{"compound": "ordered Cd₀.₇₅Zn₀.₂₅S", "space_group": "Amm2, no. 38", "system": "neutral Znᵢ defect, 32-atom host supercell", "method": "r2SCAN meta-GGA", "calculated energy gap between occupied and unoccupied states [eV]": 0.764}
{"compound": "TaP", "space_group": "I41md", "system": "Mn substituting for Ta, 5.56% Mn", "method": "HSE06 hybrid DFT", "remark": "doubtful: the moment doesn't fit the electron count, so bands are partly filled on this k-mesh", "calculated energy gap between occupied and unoccupied states [eV]": 0.000, "cell spin magnetic moment [μ_B]": 2.5, "largest atomic spin magnetic moment [μ_B]": 3.855}
{"compound": "LaAuSb", "space_group": "P63/mmc", "method": "BEEF-vdW", "calculated energy gap between occupied and unoccupied states [eV]": 0.000}
{"compound": "ordered Cd₀.₅Zn₀.₅Se₀.₅Te₀.₅", "space_group": "R3m, no. 160", "method": "AM05", "calculated energy gap between occupied and unoccupied states [eV]": 0.000}
{"compound": "PtSe₄", "system": "Pd(Pt) defect in a sheet, 1 in every 4 substituted", "method": "GGA-PBEsol", "calculated energy gap between occupied and unoccupied states [eV]": 0.000}
{"compound": "In2PSb", "space_group": "Pm", "system": "neutral In-on-P antisite (site 2 of 3), 24-atom cell", "method": "HSE06 hybrid DFT", "calculated energy gap between occupied and unoccupied states [eV]": 0.000}
{"compound": "In₂Sc₃Y₂N₇", "space_group": "I4mm, no. 107", "system": "C(N) defect (next to 1 In and 5 Sc), doped with 14.3% carbon", "method": "LAK", "calculated energy gap between occupied and unoccupied states [eV]": 0.000}
{"compound": "La2YNi", "space_group": "Pnma", "system": "neutral La-on-Y antisite, 32-atom cell", "method": "GGA-PBEsol", "calculated energy gap between occupied and unoccupied states [eV]": 0.000}
{"compound": "Pb2ZrTiO6", "space_group": "P4mm", "system": "neutral O vacancy (next to 2 Ti), 30-atom cell", "method": "PBE0", "calculated energy gap between occupied and unoccupied states [eV]": 1.904}
{"compound": "laitakarite (Bi₄Se₃)", "system": "Be(Bi) defect (3-fold site), 1 in every 16 substituted", "method": "HSE06+D3(BJ)", "calculated energy gap between occupied and unoccupied states [eV]": 0.000}
{"compound": "ordered GaTe₀.₆₂₅S₀.₃₇₅", "space_group": "P3m1, no. 156", "system": "N(S) defect (site 2 of 3), 1 in every 9 substituted", "method": "DFT-LDA", "calculated energy gap between occupied and unoccupied states [eV]": 0.000}
{"compound": "LuLa₃BeS₇", "space_group": "P6₃, no. 173", "system": "Br(S) defect (site 1 of 3), 1 in every 14 substituted", "method": "HSE06 hybrid DFT", "calculated energy gap between occupied and unoccupied states [eV]": 0.000}
{"compound": "SnCu₄Sr", "space_group": "F4̄3m, no. 216", "method": "DFT-LDA", "calculated energy gap between occupied and unoccupied states [eV]": 0.035}
{"compound": "PtZrHfSe₆", "space_group": "P3m1, no. 156", "method": "optB88-vdW", "calculated energy gap between occupied and unoccupied states [eV]": 0.110}
{"compound": "ordered In₀.₈₇₅Ga₀.₁₂₅Sb", "space_group": "Pmm2, no. 25", "system": "neutral Ga(Sb) defect (site 2 of 6), 32-atom host supercell", "method": "MS1", "calculated energy gap between occupied and unoccupied states [eV]": 0.000}
{"compound": "Bi₂Se₃O₁₀", "space_group": "C2/c, no. 15", "system": "Sb(Se) defect (3-fold site), 1 in every 6 substituted", "method": "HSE06 hybrid DFT", "calculated energy gap between occupied and unoccupied states [eV]": 1.374, "cell spin magnetic moment [μ_B]": 1, "largest atomic spin magnetic moment [μ_B]": 0.165}
{"compound": "RaB₂SnO₆", "space_group": "R3̄, no. 148", "system": "neutral Bᵢ defect, 40-atom host supercell", "method": "HSE06 hybrid DFT", "remark": "doubtful: the cell's symmetry or starting geometry may have kept it from a lower structure", "calculated energy gap between occupied and unoccupied states [eV]": 1.419}
{"compound": "In2Si2O7", "space_group": "C2/m", "system": "Ti substituting for In, 1 in 8", "method": "HISS", "calculated energy gap between occupied and unoccupied states [eV]": 3.744, "cell spin magnetic moment [μ_B]": 1, "largest atomic spin magnetic moment [μ_B]": 0.802}
{"compound": "ordered Ga₁.₅Al₀.₅NP", "space_group": "P1, no. 1", "method": "vdW-DF2", "calculated energy gap between occupied and unoccupied states [eV]": 0.000}
{"compound": "In4P2AsSb", "space_group": "Amm2", "system": "S substituting for As (site 1 of 2), 12.5% S", "method": "SG4", "calculated energy gap between occupied and unoccupied states [eV]": 0.000}
{"compound": "MgHgZnS3", "space_group": "C2", "system": "Sb substituting for Hg, 1 in 5", "method": "GW (G0W0 from r2SCAN)", "calculated energy gap between occupied and unoccupied states [eV]": 1.150}
{"compound": "Sn₂Pb₃SSe₄", "space_group": "I4/mmm, no. 139", "method": "r2SCAN+rVV10", "calculated energy gap between occupied and unoccupied states [eV]": 0.097}
{"compound": "Ge₅Si", "space_group": "R32, no. 155", "system": "Sn(Si) defect, 1 in every 8 substituted", "method": "DFT-LDA", "calculated energy gap between occupied and unoccupied states [eV]": 0.000}
{"compound": "NpNa₅O₆", "space_group": "C2/m, no. 12", "system": "N(O) defect (site 1 of 2), 1 in every 18 substituted", "method": "HSE06 hybrid DFT", "calculated energy gap between occupied and unoccupied states [eV]": 1.613, "cell spin magnetic moment [μ_B]": 1, "largest atomic spin magnetic moment [μ_B]": 0.490}